Task: estimate the HSE06 hybrid DFT result for ordered ZnS0.5Se0.5 (R3m).
Answer: calculated E_g (direct) 2.635 eV